Calculated properties

Cu4Ni2Y, slab model of the (101) surface, about 8 Å thick (on the ordered crystal's own axes), with Au for the outermost Cu; HSE03; calculated E_gap 0.00 eV
Ru3ScSn2 in No. 164; PBEsol; density of states within about 0.4 eV of the Fermi energy 0.504 states/eV per atom; G_H 101.0 GPa; modulus of elasticity (Hill average) 258.0 GPa; C11 329.8 GPa; C12 128.2 GPa; C13 122.5 GPa
FeGaIrTi(110) in No. 216, 6.3 Å film; PBEsol; γ_surf 2.47 J/m^2
AlC2Zr3 MAX phase in No. 194, La_Zr defect (6-fold site), 1 in 24; r2SCAN; unit cell dimension a 3.360 angstrom; unit cell dimension c 20.06 angstrom; average nearest-neighbor distance at the 6-coordinate dopant site 2.558 angstrom; atomic volume change ΔΩ/Ω_0 2.107 %
Cu4MnTe4(001) in No. 121, 11.8 Å film; PBEsol+DMFT; largest local d moment surviving at long times in the paramagnet 3.731 Bohr magnetons; highest instantaneous on-site magnetic moment of the d electrons 3.858 Bohr magnetons
ordered Zr0.25Ti0.75N in No. 47; r2SCAN; average volume per atom 10.2 Å³ per atom
Au2BaMgZn2(10-10) in No. 164, 3.9 Å film; PET-OMAD-S (machine-learned potential); γ_surf 0.94 J/m^2
Pt2YZn in No. 123, Va_Pt× defect, 32-atom cell; r2SCAN; mean radial shift ⟨Δr⟩ of the defect's first neighbours (negative if inward) -0.038 angstrom; displacement d_max of the most displaced host atom 0.231 angstrom
ordered Sn0.5Ge0.4375Si0.0625 in No. 1, Al_Ge defect (site 6 of 7), 1 in 14; HSE06; density of states within about 0.4 eV of the Fermi energy 0.120 states/eV per atom
Mg3V2O8 in R-3m, H substituting for O (3-fold site), 1 in 32; PBEsol; total spin moment per cell 1 Bohr magnetons; largest single-site spin moment (m_max) 0.696 Bohr magnetons
ordered SnS0.2Se0.8(100) in No. 12, 6.0 Å film; MS-PBEl (remark: doubtful: it includes the strain energy of another functional's geometry); γ_surf 0.23 J/m^2
GeSiTi(001) in No. 13, 8.4 Å film; PBEsol; WF 4.35 eV
IrMgZn(110) in No. 107, 8.9 Å film; HSE06; WF 4.35 eV
InS3Si in No. 162, Sb_Si defect, 1 in 6; LDA (remark: doubtful: the moment doesn't fit the electron count, so bands are partly filled on this k-mesh); total spin moment per cell 0.554 Bohr magnetons; largest single-site spin moment (m_max) 0.065 Bohr magnetons
ordered Ba0.5Sr0.5PdGa in No. 164; PBEsol; density of states within about 0.4 eV of the Fermi energy 0.701 states/eV per atom
Cu2Rb2Te4Ti in No. 21, Sb_Te defect, 1 in 16; r2SCAN; substitution energy 1.62 eV
Al4Co2CuRu in No. 123; OFR2; density of states within about 0.4 eV of the Fermi energy 0.349 states/eV per atom
SnTi3 in No. 221; r2SCAN+D3(BJ)-ATM; density of states within about 0.4 eV of the Fermi energy 1.334 states/eV per atom
BaBi4O6Br2 in I4/mmm, Cl substituting for O (next to 2 Bi), 1 in 12; rVV10 (remark: doubtful); density of states within about 0.4 eV of the Fermi energy 0.093 states/eV per atom
orthorhombic lanthanum gallium oxide, In_Ga defect, 1 in 8; DD-r2SCANH; calculated widest DOS gap near the Fermi level E_F 6.203 eV; calculated occupied-unoccupied gap 6.203 eV; vs expt.: undoped LaGaO3 (orthorhombic perovskite, Pnma): band gap 4.4 eV
FeMn3Ni12 in No. 65; BEEF-vdW; density of states within about 0.4 eV of the Fermi energy 0.892 states/eV per atom; spin polarization near E_F -12.61 %; largest single-site spin moment (m_max) 3.339 Bohr magnetons
NaO (disodium peroxide) in No. 194, Va_Na× defect (site 2 of 2), 32-atom cell, O-rich; PBEsol; formation energy 0.18 eV
Fe5Pd2Pt5, slab model of the (100) surface, about 12 Å thick (on the ordered crystal's own axes), with Ni for the outermost Fe; PBEsol; magnetization M 1.25 μB per atom
LiSe2TlZn(010) in No. 12, 4.1 Å film; HSE12+SOC; calculated lowest direct bandgap 3.206 eV